Crystal, Theory, Remark, Result
Fm-3m Xe(100)/Fm-3m LuN(100) heterojunction, r2SCAN+rVV10 with HSE06 band edges, -, valence band offset (Xe relative to LuN) -4.36 eV; conduction band offset (Xe relative to LuN) 1.54 eV
Be/ZnS(110) contact, r2SCAN with HSE06 band edges, this method failed a lab check: a barrier's change between two contacts on one III–V crystal; this method failed a lab check: a barrier's change between two nitrides or other such compounds on Si or Ge, Schottky barrier to the conduction band 1.03 eV; Schottky barrier to the valence band 2.32 eV